## HfPd3 [Pm-3m]
PBEsol results
B0: 207 GPa

## ordered ScAs0.5Sb0.5 [P63/mmc]
HSE03 results
computed energy gap: 0.00 eV

## CaCo4Mg [F-43m], uniaxial strain ∥ [001]: +0.75%
PET-OMat-S (machine-learned potential) results
ΔE vs. the undeformed cell: 0.169 meV per atom
uniaxial stress σ (positive in tension): 0.486 GPa

## hexagonal Pt2Si, +2.25% shear, axes [1-100] and [0001]
PET-OMat-S (machine-learned potential) results
ΔE vs. the undeformed cell: 1.799 meV per atom
shear stress component: 1.706 GPa

## Co4FeZn5 [P4/mmm]
r²SCAN+rVV10 results
net magnetic moment μ: 0.90 μ_B/atom

## C16H4F6P2O2 [P-1]
PBEsol results
computed energy gap: 1.43 eV

## AlCoCuNi [P4mm]
r²SCAN+rVV10 results
remark: doubtful: it includes the strain energy of another functional's geometry
formation energy per atom: -0.14 eV/atom

## Cr2V2W [R-3m]
PBEsol results
density of states N(E) averaged over approximately EF ± 0.2 eV: 0.584 states/eV per atom
polycrystalline shear modulus in the Voigt-Reuss-Hill approximation: 93.99 GPa
Young's modulus (Voigt–Reuss–Hill average): 250.8 GPa
elastic tensor component C11: 372.9 GPa
elastic tensor component C12: 177.3 GPa
elastic tensor component C13: 207.2 GPa